DFT results

Within one-shot HSE06 on r²SCAN+rVV10 orbitals and geometries, a free-standing (001) film of 6 cation layers cut from polar orthorhombic (Pca21) Hf0.5Zr0.5O2 (polar axis c, Hf and Zr in alternate planes, with 2 × (O replaced by NH) on each face per 26 Å² cell, faces named by its polarization as cut) (remark: not checked against measurements; the film left that phase as it relaxed, and what it became depends on the search; rough, as the bare film leaves this phase) is found to have an energy of reaction of the bare film with NH3 to release H2O, per O replaced by NH (exothermic if negative) of 0.901 eV.
a free-standing (001) slab of polar orthorhombic (Pca21) ZrO2 with 2 cation layers (c as polar axis, both surfaces F-substituted, each with 2 × (2 F for one O) per 27 Å², P+ and P− faces as cut) was studied in HSE06 on r²SCAN+rVV10 geometries (remark: not checked against measurements; the film left that phase as it relaxed, and what it became depends on the search; rough, as the bare film leaves this phase), where its oxygen-to-fluorine substitution energy of the bare film per O replaced by 2 F (reactant HF, byproduct H2O, negative if favorable) equals -2.187 eV.
a t-HfO2 (110) slab in vacuum (P42/nmc, 6 cation layers) ((a, b, c) = (3.6, 3.6, 5.2) Å for indexing, 2:1 Cl-for-O exchange on both faces, 1 O replaced per face per 26 Å² cell) was studied in r²SCAN+rVV10 (remark: not checked against measurements; the film left that phase as it relaxed, and what it became depends on the search; the bare film was held to its symmetry), where its oxygen-to-chlorine substitution energy of the bare film per O replaced by 2 Cl (reactant HCl, byproduct H2O, negative if favorable) equals -2.198 eV.